Computed values

Formula & Space group & Case & Functional & Remark & Result \\
\hline
GaSb & F-43m & P on Sb's site at the Sb core of the 90° Shockley partial, Burgers vector 1/6⟨112⟩, line along ⟨110⟩, glide plane (111), core structure: glide set, with the double-period reconstruction, one defect per 17.3 Å of line & HSE06 on r²SCAN geometries & the same calculation in r2SCAN missed its lab check in Si; an electronic state is unsure & defect–dislocation binding energy at E$_{F}$ = E$_{V}$ + 0.1 eV, positive for attraction 0.40 eV; defect–dislocation binding energy at E$_{F}$ = E$_{V}$ + 0.58 eV, positive for attraction 0.40 eV \\
Si self-diffusion along the Σ11 (113)[1-10] symmetric tilt grain boundary in diamond-cubic Si & - & net charge 0 e & HSE06 & not checked against measurements & formation energy E$_{f}$ of the Si self-interstitial defect 2.58 eV \\
a-GaZnO (Ga:Zn = 5:1) & - & O atom (bonded to 3 Ga at 1.84 to 1.95 Å), pristine, quenched model 5 & r2SCAN & such values missed their lab check; a learned potential made the glass & C_Q (e²qQ/h) of ¹⁷O 6.05 MHz; EFG asymmetry parameter η 0.35 \\
Si$_{3}$Ge in the P-4m2 structure with 3.12% substitution of Ge by Tl (3.8×10²⁰ cm⁻³) & - & periodically doped ordered alloy, neutral impurities, r2SCAN cell parameters from before doping, excluding SOC & r2SCAN & the same calculation in HSE06 missed its lab check & calculated band gap change of the undoped host at the same hole concentration in a jellium background 0.008 eV; m*$_{opt}$ (undoped host + jellium, same hole concentration) 0.324 m_e; unscreened ħω_p (undoped host, same hole concentration in jellium) 1.27 eV \\